DFT results

When the Co_B defect in h-boron nitride is calculated with DD-RSH-CAM, the transition level above valence band (-1/-2) is 6.60 eV and the transition level below conduction band (-1/-2) is 0.13 eV.

When the Va_Se defect in ordered BeTe0.5Se0.5 (space group I-42d) is calculated with r²SCAN with HSE06 band edges, the unpaired electrons (charge +2) is 0.00, the unpaired electrons (charge +1) is 1, the unpaired electrons (charge 0) is 0.00 and the unpaired electrons (charge -2) is 0.00.

We ran r²SCAN with HSE06 band edges on interstitial H in Sr2MgMoO6 (space group I4/m) (in the growth that favours it most) (remark: further charges may be stable) and found that its formation energy with Fermi level at valence band top (charge +1) is -1.63 eV and its formation energy with Fermi level at valence band top (charge 0) is 1.20 eV.

When the Ag_i defect in Ag6SiO8Se (space group I4_1/amd) is calculated with DFT-HSE06, the transition level above valence band (+1/0) is 0.65 eV and the transition level below conduction band (+1/0) is 0.16 eV.

When the Va_W defect in W8Sn5O22 (space group P6_3/m) (Wyckoff site 12i, x = 0.06, y = 0.22, z = 0.56) is calculated with DFT-HSE06 (remark: further charges may be stable), the transition level above valence band (+4/+2) is 0.33 eV, the transition level below conduction band (+4/+2) is 2.03 eV, the transition level above valence band (+2/0) is 0.72 eV, the transition level below conduction band (+2/0) is 1.63 eV, the transition level above valence band (0/-1) is 1.18 eV and the transition level below conduction band (0/-1) is 1.17 eV.

We ran r²SCAN with HSE06 band edges on interstitial Be in wurtzite BeO (space group P63mc) (in the growth that favours it most) (remark: further charges may be stable) and found that its formation energy with Fermi level at valence band top (charge +2) is -4.90 eV, its formation energy with Fermi level at valence band top (charge +1) is 1.52 eV and its formation energy with Fermi level at valence band top (charge 0) is 8.22 eV.

We ran DD-RSH-CAM on the Au_i defect in B1 magnesium oxide (remark: further charges may be stable) and found that its transition level above valence band (+3/+1) is 2.17 eV, its transition level below conduction band (+3/+1) is 6.39 eV, its transition level above valence band (+1/0) is 6.51 eV, its transition level below conduction band (+1/0) is 2.05 eV, its transition level above valence band (0/-1) is 6.80 eV and its transition level below conduction band (0/-1) is 1.77 eV.

When a Sc2SbSe(101) slab (space group Pmmn) (terminated by SbSe over 2 Sc) is calculated with DFT-r2SCAN, the outer atoms move out from slab middle (Sb) is 0.07 Å and the outer atoms move out from slab middle (Se) is -0.16 Å.

We ran DFT-r2SCAN on the (130) surface of ZnTi6N4 (space group Cmcm) (ending in 2 Zn over 3 Ti and, on the other side, ending in 3 Ti over 2 N) and found that its mean surface energy is 1.92 J/m² and its mean tensile surface stress averaged over directions is 3.0 N/m.

We ran DFT-HSE06 on a NaMnC3N3(01-12) slab (space group R-3) (terminated by Na (out of NaC) over N, C (out of NaC) and N, from the bulk band edges) and found that its ionization energy is 6.53 eV.

We ran r²SCAN with HSE06 band edges on the H_i defect in Dy2OS2 (space group Pnma) (Δμ at the growth limit of lowest defect ΔHf) and found that its formation energy with Fermi level in mid gap is 1.38 eV.

We ran DFT-r2SCAN on an InAgCuY(110) slab (space group F-43m) (terminated by InAgCuY over InAgCuY) and found that its outer atoms move out from slab middle (Y) is 0.05 Å, its outer atoms move out from slab middle (Cu) is -0.18 Å, its outer atoms move out from slab middle (Ag) is 0.21 Å and its outer atoms move out from slab middle (In) is -0.04 Å.

When the Co_Li defect in Ca7LiGe3H3 (space group Pnma) is calculated with DFT-HSE06 (remark: further charges may be stable), the transition level above valence band (+1/0) is 0.10 eV and the transition level below conduction band (+1/0) is 1.14 eV.

When a WPuC2(100) slab (space group Pnma) (terminated by C over C and PuW) is calculated with DFT-r2SCAN, the surface energy is 2.62 J/m2.

We ran DFT-r2SCAN on an In3Rh2Ti3(0001) slab (space group P-62m) (terminated by Rh2In3 over 3 Ti and, on the other side, terminated by 3 Ti over Rh2In3) and found that its mean surface energy is 1.76 J/m² and its mean tensile surface stress averaged over directions is 0.5 N/m.

We ran DFT-HSE06 on the F_N–C_N center in wurtzite gallium nitride and found that its binding energy (positive if they attract) (Fermi level at mid-gap) is 1.03 eV, its binding energy (positive if they attract) (Fermi level at the conduction band's bottom) is 0.33 eV and its binding energy (positive if they attract) (between neutral defects) is 2.41 eV.

When a random alloy of CuGaTe0.5S1.5 (space group I-42d) is calculated with r²SCAN+rVV10, the energy of formation is -0.57 eV/atom.

When B on Si's site next to Ge on Si's site in diamond cubic Si (space group Fd-3m) is calculated with DFT-HSE06, the binding energy (positive if they attract) (Fermi level at the valence band's top) is -0.02 eV, the binding energy (positive if they attract) (Fermi level at mid-gap) is -0.02 eV, the binding energy (positive if they attract) (Fermi level at the conduction band's bottom) is -0.02 eV and the binding energy (positive if they attract) (between neutral defects) is -0.02 eV.

When GeSe2O6 (space group P2_1/c) is calculated with DFT-r2SCAN, the volume is 14.2 Å³/atom.

When a Ga2CuY2(100) slab (space group C2/m) (terminated by Ga (out of YGa) over Y (out of YGa) and Ga) is calculated with DFT-r2SCAN, the work function is 3.59 eV.

When the Va_Ca⁰ defect in Ni3Ca (space group R-3m) (Ca-rich growth conditions, 6c site at fractional coordinates (0, 0, 0.14)) is calculated with DFT-r2SCAN, the unrelaxed formation energy is 2.56 eV and the change of net moment is 1.3 μB.

We ran DFT-r2SCAN on a neutral Pb vacancy in Th5Pb4 (space group P63/mcm) (site 2b at 0 0 0, Pb-rich) and found that its defect formation energy is 1.53 eV.

We ran DFT-r2SCAN on a Ni8Ge(100) slab (space group I4/mmm) (terminated by half a layer of Ni2Ge over 3 Ni) and found that its moment within spheres of topmost atoms (Ni) is 0.76 μB.

Experimentally, CaMg(CO3)2 (R-3) has a density of 2.8 g/cm³ (dolomite). When dolomite calcium magnesium carbonate (space group R-3) is calculated with DFT-r2SCAN, the energy above hull is 0.0 meV/atom, the cohesive energy is 5.93 eV/atom and the density is 2.88 g/cm³.